Computed values

## reduced-density amorphous InGaZnO4 (ρ = 5.53 g cm⁻³), O atom (bonded to 2 Ga and 1 Zn; 2.89 Å from the defect) at interstitial H (charge +1; as a hydroxyl; nearest metals Ga at 2.3 Å, Zn at 2.6 Å, Zn at 2.7 Å, Ga at 2.9 Å and In at 3.1 Å)
DFT-r2SCAN results
remark: not checked against measurements; a learned potential made the glass; without the cell's charged background, about 0.2 eV higher per unit of positive charge; with the core hole its sign may differ
initial-state O 1s binding-energy shift (relative to its element's mean in the defect-free film): 0.36 eV
initial-state O 1s binding-energy shift (relative to the same atom without the defect): 0.10 eV

## the gas-phase silylation TiI4 + SiH2Cl2 → Ti(SiHCl2)I3 + HI
PBE0-D3(BJ)//ωB97X-D3(BJ) results
remark: not checked against measurements
activation enthalpy at 298 K (from separated reactants, singlet path): 171.1 kJ/mol

## [Ru(OH)2(H2O)4](aq), distorted octahedral structure, 2S + 1 = 1
ωB97M-V/SMD//B3LYP-D4 with no outer waters results
Wiberg bond order from Ru to hydroxide: 0.43
lowest Wiberg bond order from Ru to water: 0.22
highest Wiberg bond order from Ru to water: 0.28

## [Cu(C2F3O2)(H2O)3](aq), distorted tetrahedral, singlet, ligand bound by 1 carboxyl O; ligand, in any protonation state: trifluoroacetate
ωB97M-V/SMD//B3LYP-D4 with no outer waters results
HOMO energy: -8.280 eV
LUMO energy (may be a diffuse state): 0.523 eV
continuum solvation energy: -103.8 kJ/mol
dipole moment: 11.56 D